A C atom (in C4H10Al; bonded to 3 H and C; one of 2 alike) of the adsorbed product of the step O-H* + AlEt3 → O-AlEt2* + C2H6 on hydroxyl-terminated α-Al2O3(0001) at a bridging OH coverage of 15.3 nm⁻² (surface concentration Γ = 0.73 nm⁻²) was studied in PBEsol ΔSCF on r2SCAN+rVV10 geometries (remark: not checked against measurements; the product may have lower forms), where its C 1s BE shift from gas-phase Et3Al (reference atom: C bonded to 3 H and C) equals -1.58 eV.
Within a collision-limit estimate on r2SCAN-D4//PBE0-D3(BJ), the gas-phase reaction MnI2 → MnI + I (remark: not checked against measurements) is found to have a maximum possible log10 k∞ at 200 °C, k∞ in s⁻¹ of -17.6, a maximum possible log10 k∞ at 300 °C, k∞ in s⁻¹ of -11.7 and a maximum possible log10 k∞ at 400 °C, k∞ in s⁻¹ of -7.5.